With HSE06 + spin-orbit coupling, we obtain for InBiBa2O6 (space group No. 225) a S (undoped, τ ∝ 1/DOS, 600 K) of -682 μV K⁻¹. With r2SCAN + spin-orbit coupling, we obtain for Ga5MnV (space group No. 65) a μ_orb of Mn (spins ∥ a) of 0.021 μB and a Mn orbital magnetic moment (spin quantization axis along b) of 0.016 μB.